rhombohedral cobalt indium tin sulfide (Co3InSnS2) (R-3m, No. 166), electron carriers by HSE06 + SOC → Seebeck coefficient α for a doping density of 1e+19/cm³ at 900 K 26 uV/K
CaTi2O5 (Pbam), holes by r2SCAN + SOC → largest ratio of power factor to scattering time at 600 K 37 ×10¹⁰ W/(m K² s), largest ratio of power factor to scattering time at 900 K 36 ×10¹⁰ W/(m K² s)
Ti2CoPd9 (P4/mmm) by r2SCAN → abs(C_Q) for Co 74.4 MHz, highest zero-field quadrupole resonance frequency of the Co nuclei 15.9 MHz
tetragonal intermetallic La2RhIrGa (P4/nmm, No. 129) by r2SCAN → principal component of the electric field gradient at the iridium site 17.2 ×10²¹ V/m², quadrupole asymmetry parameter for iridium 0.00, abs(C_Q) for Ir 340 MHz, highest zero-field quadrupole resonance frequency of the Ir nuclei 170 MHz